r2SCAN ΔSCF predicts that Mg on Si's site next to Si on C's site in 4H-SiC [P63mc] (4H polytype, charge 0, on the Si site with 4 C at 1.88 to 1.89 Å and the C site with 4 Si at 1.89 Å, atom: Si with 3 Si at 2.20 Å and 1 Mg at 2.44 Å, part of the defect) (remark: such values missed their lab check; the frozen core may make Si's shifts 10 to 20% too large) has an initial-state part of the Si 2p shift (relative to the mean over Si's sites in the perfect crystal) of -1.00 eV. PBEsol ΔSCF on HSE06 geometries gives a Si atom (bonded to 1 O at 1.63 Å, 2 N at 1.71 to 1.72 Å and 1 Si at 2.42 Å; 1.4 Å from the defect's centre; 1.0 Å into the amorphous Si4O5N2 from the interface) at an N vacancy (charge 0; spin moment 1 μB; 0.4 Å into the amorphous Si4O5N2 from the interface) in a stack of Si(001)–Si4O5N2 interface (remark: atoms' shifts narrowly missed their lab check; one small model of the interface; the frozen core made Si's shifts 12% too large in test molecules; includes this model's interface dipole) an initial-state part of the Si 2p shift (relative to the mean line inside the Si without the defect) of 0.92 eV and a final-state (screening) part of the Si 2p shift (relative to the mean line inside the Si without the defect) of 0.96 eV.